formula & symmetry & method & result & measured \\
\hline
Cu6PbSn & Pmm2 & r2SCAN & crystal density 10.01 g/cm³; energy relative to competing phases 115 meV/atom; cohesive energy 3.57 eV/atom; DOS at EF 0.25 per eV per atom & - \\
tetragonal MgCu2GeSe4 & I-42m & r²SCAN+rVV10 & crystal density 5.02 g/cm³; energy relative to competing phases 24 meV/atom; cohesive energy 3.68 eV/atom & - \\
RuGa15Bi8P8 & P1 & HSEsol & crystal density 6.51 g/cm³; energy relative to competing phases 171 meV/atom & - \\
inverse spinel Al2MgO4 & P4122 & r2SCAN & crystal density 3.65 g/cm³; energy relative to competing phases 19 meV/atom; cohesive energy 6.13 eV/atom & Al2MgO4 (Fd-3m): cohesive energy 6.101 eV per atom; Al2MgO4 (spinel, Fd-3m): density 3.55 g/cm³ (specific gravity of mineral) \\
HfZr2N2 & P-3m1 & r²SCAN+rVV10 & crystal density 9.11 g/cm³; energy relative to competing phases 71 meV/atom; cohesive energy 7.26 eV/atom; DOS at EF 0.46 per eV per atom & - \\
monoclinic WCrSr2O6 & C2/m & r²SCANh & crystal density 7.05 g/cm³; energy relative to competing phases 34 meV/atom & - \\
Hf15MoO32 & P1 & r2SCAN & crystal density 9.90 g/cm³; energy relative to competing phases 15 meV/atom; cohesive energy 7.68 eV/atom & - \\
monoclinic GaAgOS & P21/c & r2SCAN & crystal density 5.11 g/cm³; energy relative to competing phases 103 meV/atom; cohesive energy 3.89 eV/atom & - \\
tetragonal Pb3Hg & P4/mmm & r2SCAN & crystal density 11.61 g/cm³; energy relative to competing phases 9 meV/atom; cohesive energy 2.22 eV/atom; DOS at EF 0.48 per eV per atom & - \\
cubic MgCa7F16 & Fm-3m & PBE0 & crystal density 3.20 g/cm³; energy relative to competing phases 39 meV/atom & - \\
triclinic Sn16Be15IrAs32 & P1 & r2SCAN & crystal density 5.36 g/cm³; energy relative to competing phases 42 meV/atom; cohesive energy 3.47 eV/atom; DOS at EF 0.04 per eV per atom & - \\
rhombohedral GdBN2 & R-3c & r2SCAN & crystal density 7.09 g/cm³; energy relative to competing phases -9 meV/atom; cohesive energy 6.54 eV/atom & density 7.06 g/cm³ (rhombohedral, X-ray density, X-ray diffraction) \\
tetragonal Sn2GeO6 & P42/mnm & r2SCAN & crystal density 6.74 g/cm³; energy relative to competing phases 28 meV/atom; cohesive energy 4.87 eV/atom & - \\
Ba2MgO3 & C2/c & r2SCAN & crystal density 5.43 g/cm³; energy relative to competing phases 31 meV/atom; cohesive energy 5.18 eV/atom & - \\
ordered inverse spinel TiMg2O4 & - & r2SCAN & crystal density 3.55 g/cm³; energy relative to competing phases 5 meV/atom; cohesive energy 5.94 eV/atom & density 3.52 g/cm³ (tetragonal) \\
cubic Ti15ZnN16 & Im-3m & r2SCAN & crystal density 5.50 g/cm³; energy relative to competing phases 28 meV/atom; cohesive energy 6.45 eV/atom; DOS at EF 0.39 per eV per atom & - \\